Calculated properties

DFT-r2SCAN run on trigonal Pd-Al compound Pd2Al3 (No. 164), mode I cleavage on (01-12), Strukturbericht D5_13, fracture plane between atomic layers 1.93 Å apart, Pd+Al outermost on each half (remark: the indices depend on the axes' setting, which may be turned 180° about c from the usual one) finished: cohesive stress at a rigid separation of 1.4 Å = 13.5 GPa, cohesive stress at a rigid separation of 1.9 Å = 6.90 GPa, cohesive stress at a rigid separation of 2.6 Å = 2.17 GPa, cohesive stress at a rigid separation of 3.6 Å = 0.41 GPa
LAK on r2SCAN geometries run on amorphous In-Ga-Zn oxide (In:Ga:Zn = 5:1:3), Zn atom (bonded to 4 O; to 5 O without the defect; 2.51 Å from the defect) at an O vacancy (charge +2; the missing O was bonded to 2 In and 2 Zn; nearest metals In at 2.3 Å, In at 2.5 Å, Zn at 2.5 Å, Zn at 2.7 Å and Zn at 2.8 Å) (remark: such values missed their lab check; a learned potential made the glass; includes a lasting rearrangement of the glass) finished: C_Q(⁶⁷Zn) = 20.3 MHz
RPBE//rev-vdW-DF2 run on Ru(acac)3* → Ru(acac)2* + acac* step on ruthenium (0001) bearing 3.1 adsorbed C2H5 per nm², 1.59 nm² cell, acac: acetylacetonate (remark: a lower path may have been missed; only an estimate, as no saddle converged; the reactant is unbound in this method, so this means little) finished: Ea from the adsorbed reactant = 1.36 eV
HSE06 + one-dimensional multiphonon theory run on monoclinic HfO2 (No. 14), substitutional Al on the Hf site paired with substitutional Al on the Hf site, spin magnetic moments of 1 and 0 μB in charge states +1 and 0, respectively (remark: the same atoms are lower as another defect; the host also self-traps holes; from an extrapolated curve; such values missed their lab check badly, and real capture can be far faster) finished: direct multiphonon hole capture cross-section at 450 K, charge state 0 = 4.5e-15 cm²
DFT-r2SCAN run on amorphous Ga-Zn mixed oxide with a molar Ga-to-Zn ratio of 1:5, Ga atom (with a share of the trapped electrons; neighbours O at 1.93, 1.96 and 2.03 Å; nearest metal Zn at 2.43 Å; 2.77 Å from the defect) at interstitial H (charge -1; as a hydroxyl; nearest metals Zn at 2.4 Å, Zn at 2.6 Å, Zn at 2.7 Å, Zn at 2.7 Å and Zn at 2.7 Å) (remark: not checked against measurements; a learned potential made the glass; metals trap two of the electrons, and in HSE06 such forms are almost never as stable as charge +1; includes a lasting rearrangement of the glass; without the cell's charged background, about 0.2 eV higher per unit of positive charge; with the core hole its sign may differ) finished: initial-state Ga 1s binding energy relative to the average for gallium in the defect-free film = 0.10 eV, Ga 1s BE shift (initial state only, same atom, defective minus pristine) = 0.01 eV
r2SCAN+rVV10 run on Ta/Re(0001) (single adatom, B step, triangular microfacet) (remark: this method missed its lab check on metal adatoms) finished: adsorption energy at the step foot, relative to the free atom (negative = bound) = -8.326 eV
BEEF-vdW on rev-vdW-DF2 geometries run on bare rutile SnO2(110), ordered monolayer of the carboxylic acid C7HF5O2 (R-COOH → RCOO* + H*, R = pentafluorophenyl, H* on a surface anion) (remark: this kind of calculation missed its lab check; sensitive to the slab's thickness) finished: most stable coverage by energy per molecule (among 1.86, 2.33 and 3.11) = 1.86 molecules/nm²
HSE06 on r2SCAN+rVV10 geometries run on bilayer of SnSSe (Se-Sn-S from the bottom) on PtSe2 in AbC BaC stacking, registry given bottom first, anions in caps, strained to a shared lattice constant a (remark: not checked against measurements) finished: vacuum-aligned VBM (upper-side vacuum as zero, at 0.33 of the Γ-to-K path) = -6.415 eV, VBM weight on layer 1 from the bottom = 87 %, VBM weight on layer 2 from the bottom = 13 %, M-point conduction-band minimum (CBM) measured from the upper-surface vacuum level = -5.152 eV, contribution of layer 1 from the bottom to the conduction band minimum = 5 %, contribution of layer 2 from the bottom to the conduction band minimum = 95 %
DFT-HSE06 run on corundum (Al2O3), substitutional F on the O site paired with substitutional F on the O site, charge +1, spin 1/2, about C2 symmetry, nucleus: O with 4 Al at 1.85 to 2.00 Å, 3.64 Å from the atom with the most spin (remark: this charge is never the stable one) finished: smallest-magnitude principal value of the ¹⁷O hyperfine tensor = -11.9 MHz, ¹⁷O A-tensor eigenvalue of intermediate magnitude = -12.0 MHz, largest-magnitude principal value of the ¹⁷O hyperfine tensor = -15.7 MHz, core-polarisation term of the isotropic ¹⁷O HFCC = 0.55 MHz
PBEsol on rescaled r2SCAN geometries run on tetragonal niobium arsenide (NbAs) (No. 109), free-standing (100) slab, 1.73 nm thick,, thickness of 10 atomic planes (remark: this method missed its lab check on elements' work functions) finished: workfunction ϕ = 4.61 eV
DD-r2SCAN run on m-ZrO2, substitutional Ge on the Zr site paired with substitutional Ge on the Zr site, minimum-energy configuration at every charge state (remark: not checked against measurements) finished: relaxation volume for q = -2, EF at the VBM = 6.8 Å3, ΔV_rel (q = -2, EF = EC) = 6.2 Å3, rate of change of the formation energy with equibiaxial tensile strain in (001), charge -2, Fermi level at the top of the valence band = 53 meV/%, linear coefficient of E_f(ε) for uniaxial stress in the [100] direction, ε > 0 in tension, charge state -2, εF at the VBM = -86 meV/%
r2SCAN with a full core hole run on amorphous In-Zn mixed oxide with a molar In-to-Zn ratio of 1:2, O atom (neighbours Zn at 2.00 Å (which has 4 O), Zn at 2.07 Å (5 O), In at 2.11 Å (5 O), In at 2.17 Å (6 O)), sample 4, generated by quenching, no defect introduced, smeared by 1 eV, energy axis anchored to the peak position measured for ZnO (remark: not checked against measurements; a learned potential made the glass) finished: maximum cross-section σ_max of the 1st of 3 O K-edge absorption peaks = 0.85 Mb, oxygen K-edge photoabsorption cross section at peak 2 of 3 = 0.81 Mb, O K-edge XAS peak height (absolute cross section, 3rd of 3 peaks) = 0.84 Mb
LAK on r2SCAN geometries run on amorphous In-Zn mixed oxide with a molar In-to-Zn ratio of 1:1, O atom (bonded to 1 In and 3 Zn at 1.95 to 2.14 Å), defect-free, melt-quenched sample 6 (remark: such values missed their lab check; a learned potential made the glass) finished: ¹⁷O quadrupolar coupling constant C_Q = 1.44 MHz
DD-r2SCAN run on c-Si, substitutional Se paired with substitutional Te, minimum-energy configuration at every charge state finished: lowest principal elastic dipole moment at charge +2 and EF = Ev (positive sign: defect expands the lattice) = 7.8 eV, middle of the three eigenvalues of the elastic dipole P, charge state q = +2, Fermi level pinned at the VBM, P > 0 for expansion = 7.8 eV, highest principal component of the elastic dipole tensor, P_max (charge state +2, Fermi level at the valence band maximum, positive for expansion of the host) = 18.9 eV
G0W0@ωB97X-D3(BJ)//ωB97X-D3(BJ) run on gaseous TeO2Br, name: bromodioxotellurium (remark: not checked against measurements) finished: ionisation energy of occupied level 7, counted from the highest, degenerate levels grouped = 12.0 eV, ionisation energy of occupied level 8, counted from the highest, degenerate levels grouped = 12.4 eV, ionisation energy of occupied level 9, counted from the highest, degenerate levels grouped = 13.7 eV, ionisation energy of occupied level 10, counted from the highest, degenerate levels grouped = 13.8 eV, ionisation energy of occupied level 11, counted from the highest, degenerate levels grouped = 14.2 eV, ionisation energy of occupied level 12, counted from the highest, degenerate levels grouped = 14.5 eV
DFT-r2SCAN run on cubic Rh-Al compound RhAl (No. 221), one Ar atom captured by the Rh monovacancy, Ar with 8 Al and 6 Rh neighbors finished: shortest Ar-Al interatomic distance = 2.68 angstrom, shortest Ar-Rh interatomic distance = 3.06 angstrom, Ar–vacancy distance (vacancy on the nearest ideal Rh site) = 0.00 angstrom
transition-state theory on r2SCAN+rVV10 run on LaF3(0001) surface, ligand transfer F* + SiHCl(CH3)2 → H* + SiFCl(CH3)2, which hands H to a top La atom (originally bonded to 9 F), periodic surface cell, 1.33 nm² in area (remark: this method missed its lab check on barriers; a higher saddle may lie on the way; a lower path may exist; the barrier may be largely the molecule's release from another site; the products lie above the transition state; the saddle covers only a later part of the step) finished: log10 of the rate in s⁻¹ at which a free site reacts over the barrier with the gas at 1 Torr, 150 °C = -6.4, log10 of the rate in s⁻¹ at which a free site reacts over the barrier with the gas at 1 Torr, 250 °C = -5.2, log10 of the rate in s⁻¹ at which a free site reacts over the barrier with the gas at 1 Torr, 350 °C = -4.4, log10 of the rate constant (s⁻¹) from the adsorbed state at 150 °C = -0.8, log10 of the rate constant (s⁻¹) from the adsorbed state at 250 °C = 1.6, log10 of the rate constant (s⁻¹) from the adsorbed state at 350 °C = 3.2
DD-RSH-CAM run on zinc-blende GaP (No. 216), substitutional Sr on the Ga site (remark: this method missed its lab check) finished: upper limit of the stable charge-state range = 1 e, lowest value of q among the stable charge states = -1 e
DFT-r2SCAN run on amorphous multicomponent oxide with In, Ga and Zn cations in a mole ratio of 1:3:2, O atom (neighbours Ga at 1.93 Å (which has 4 O), Ga at 1.93 Å (4 O), Zn at 1.99 Å (4 O), Zn at 2.16 Å (4 O); 1.76 Å from the defect) at an O vacancy (charge +2; the missing O was bonded to 1 In, 1 Ga and 2 Zn; nearest metals Ga at 2.0 Å, Zn at 2.1 Å, Zn at 2.5 Å, In at 2.7 Å and Ga at 3.5 Å) (remark: not checked against measurements; a learned potential made the glass; includes a lasting rearrangement of the glass; without the cell's charged background, about 0.2 eV higher per unit of positive charge; with the core hole its sign may differ) finished: initial-state O 1s binding energy relative to the average for oxygen in the defect-free film = 1.05 eV, O 1s BE shift (initial state only, same atom, defective minus pristine) = 1.49 eV
RPBE ΔSCF on r2SCAN+rVV10 geometries run on bare, distorted (100) surface of cubic TaN, C atom (bonded to H, 2 C and Ru; one of 6 alike) of intact adsorbed Ru(EtCp)2, θ = 0.65 nm⁻² (remark: its lab check passed, but had no case like this; the thin slab distorts; the surface is metastable, as it has a lower form; a lower magnetic state wasn't used; partly dissociated, with a bond stretched by over 18%; the slab is probably too thin, so it may be 0.4 eV off; a bond of the surface opens; a charge-transfer final state, so the main line may lie higher) finished: C 1s binding energy (referenced to the Fermi level, calibrated to one measured line) = 284.57 eV
optB86b-vdW on r2SCAN geometries run on orthorhombic titanium silicide (TiSi2) (No. 63), neutral Ti vacancy, element-rich limits at μi = μi(pure element) or where a vacancy formation energy reaches zero, other compounds neglected (remark: not checked against measurements) finished: E_f (Ti-rich) = 2.79 eV, E_f (Si-rich) = 1.09 eV
DFT-r2SCAN run on Ni3Sn4 (C2/m) (remark: not checked against measurements) finished: Ni s contribution to the projected density of states at the Fermi level = 2 %, Ni p-state weight in the summed PDOS at EF = 3 %, Ni-d fraction of the projected DOS at the Fermi energy = 43 %, Sn s contribution to the projected density of states at the Fermi level = 8 %, Sn p-state weight in the summed PDOS at EF = 43 %, Sn-d fraction of the projected DOS at the Fermi energy = 1 %
DFT-HSE06 run on near-interfacial V_O in an amorphous La2O3/SiO2 bilayer, both layers amorphous, 1.2 Å into the amorphous SiO2 from interface 1, total charge +1, reaction: Si-H-Si → Si-Si + H on a nearby anion (remark: one path at one site in one model; not checked against measurements) finished: Ea (forward) = 2.02 eV
RPBE on r2SCAN+rVV10 geometries run on wurtzite Al0.67Sc0.33N(0001) thin-film capacitor with its top and bottom Pt(111) electrodes shorted together, 8 cation planes thick, ordered alloy with zigzag chains of the rarer cation, fcc Pt strained to fit the film, abrupt single-domain model, polarized from bottom to top, with one added N atom in the layer of cation plane 5 from the bottom, one per 55 Å², neutral cell (remark: not checked against measurements) finished: nitrogen insertion energy referenced to N2 at 0 K, uncorrected = 3.75 eV